We ran PET-OMat-S (machine-learned potential) on paraelectric lithium niobate (R3̄c, No. 167) and found that its E − E(R3c) is 27.05 meV/atom.
When tetragonal lithium tantalate (P4/mbm, No. 127) is calculated with DFT (r2SCAN) (remark: doubtful: it includes the strain energy of another functional's geometry), the E − E(R3c) is 94.91 meV/atom.